Simulation summary

When the Si-C hydrolysis step in acidic wet etching of low-k OSG (modeled by the Si(OH)3-CH3 cluster) with aqueous H3O⁺ (no additional explicit H2O molecules, 1 mol/L etchant, direct route without an adduct) is calculated with LC-ωPBE-D3(BJ)/SMD//B3LYP-D4 (remark: this method missed its lab check; with so few waters the separated reactants lie too high, so the etchant seems too reactive), the G_rel of the first TS (H transfer) at 25 °C, referenced to the free reactants is 118.4 kJ/mol, the G_rel (intermediate, scissile bond intact, 25 °C, zero at separated reactants) is 104.1 kJ/mol, the Gibbs energy of the second transition state relative to the separated reactants (Si-O forms and Si-C breaks, 25 °C) is 120.4 kJ/mol and the ΔG of the product complex vs. separated reactants (25 °C) is -36.9 kJ/mol.

When the aqueous cleavage of the Ga-O bond of [Ga(OH)3-OSi(OH)3]⁻ (a cluster model of a silicate of Ga) by H2O2 (keeping its O-O bond) (3 further explicit waters, etchant at 1 mol/L, a path on which the metal first binds the new group) is calculated with ωB97M-V/C-PCM//B3LYP-D4 (remark: this method missed its lab check; includes the metal's uptake of water; the metal may hold too few waters; forms with a further bridge, which can be much lower, were left out), the ΔG at 25 °C from the separated reactants to the first transition state (Ga–O bond formation with hydrogen transfer) is 36.5 kJ/mol.

When Ge–N bond cleavage in GeF3-NHGe(OH)3 (a cluster model of the oxidized germanium nitride surface) by F⁻ in aqueous solution (3 additional explicit water molecules, 1 M etchant, associative mechanism) is calculated with r2SCAN-D4/SMD//B3LYP-D4 (remark: this method missed its lab check), the Gibbs free energy of the first transition state (Ge-F bond formation) relative to the separated reactants at 25 °C is 8.4 kJ/mol, the free energy of intermediate 1 (adduct) at 25 °C with respect to the separated reactants is -58.8 kJ/mol, the ΔG_TS2 relative to the free reactants (Ge-O bond forming, T = 25 °C) is -41.6 kJ/mol, the free energy of intermediate 2 (an adduct) with respect to the isolated reactants at 25 °C is -61.1 kJ/mol, the free energy of the third transition state (3 hydrogen transfers) relative to the isolated reactants at 25 °C is -50.6 kJ/mol and the Gibbs energy ΔG at 25 °C of the third intermediate (an adduct) referenced to infinitely separated reactants is -110.0 kJ/mol.

When the aqueous oxidation of the Si-Si bond of SiHF-Si on an edge of a ten-atom cage cut from silicon and capped with H, as on a (100) face (a cluster model of silicon) by peracetic acid with HF (3 further explicit waters, etchant at 1 mol/L, its parts already together, multistep oxidation) is calculated with ωB97M-V/SMD//B3LYP-D4 (remark: this method missed its lab check; in ωB97M-V/SMD it lies below a neighboring minimum, so is no barrier from that side), the ΔG at 25 °C from the separated reactants to the first transition state (Si–O bond formation with hydrogen transfer) is 41.9 kJ/mol.

We ran LC-ωPBE-D3(BJ)/SMD//B3LYP-D4 on Ge–Si bond oxidation in GeH2(SiH3)-SiH3 (SiGe cluster model) by aqueous H2O2 (with 2 extra water molecules treated explicitly, 1 mol L⁻¹ etchant, oxidation via a multistep mechanism) (remark: this method missed its lab check; in ωB97M-V/SMD it lies below a neighboring minimum, so is no barrier from that side) and found that its Gibbs activation energy ΔG‡ of TS1 measured from the separate reactants (2 H transfers with formation of the Si-O bond, 25 °C) is 125.5 kJ/mol.

When Si-Si bond cleavage in SiH(OSiH3)2-SiH3 (a cluster model of the native oxide on silicon) by NH2O⁻ in aqueous solution (3 additional explicit water molecules, 1 M etchant, associative mechanism) is calculated with r2SCAN-D4/SMD//B3LYP-D4 (remark: this method missed its lab check; in ωB97M-V/SMD it lies below a neighboring minimum, so is no barrier from that side), the ΔG at 25 °C from the separated reactants to the first transition state (Si–O bond formation with hydrogen transfer) is 24.7 kJ/mol.

We ran ωB97M-V/C-PCM//B3LYP-D4 on the aqueous cleavage of the Al-O bond of [Al(OH)3-OSi(OH)3]⁻ (a cluster model of a silicate of Al) by HF2⁻ (3 further explicit waters, etchant at 1 mol/L, a path on which the metal first binds the new group) (remark: this method missed its lab check; continuum solvation is poor at so high a charge; includes the metal's uptake of water; the metal may hold too few waters; forms with a further bridge, which can be much lower, were left out) and found that its ΔG at 25 °C from the separated reactants to the first transition state (Al–F bond formation with hydrogen transfer) is 27.1 kJ/mol and its ΔG_TS2 relative to the free reactants (Al-F bond forming, T = 25 °C) is -7.3 kJ/mol.

When H3PO4-assisted hydrolysis of the Si–N bond in the SiCN cluster model Si(NH2)3-NHSi(CH3)3 in aqueous solution (3 additional explicit water molecules, 1 M etchant, associative mechanism) is calculated with LC-ωPBE-D3(BJ)/SMD//B3LYP-D4 (remark: this method missed its lab check), the Gibbs free energy of the first transition state (Si-O bond formation) relative to the separated reactants at 25 °C is -4.3 kJ/mol, the Gibbs energy ΔG at 25 °C of transition state 2 (2 hydrogen transfers) referenced to infinitely separated reactants is -17.7 kJ/mol and the free energy of intermediate 2 (an adduct) with respect to the isolated reactants at 25 °C is -65.3 kJ/mol.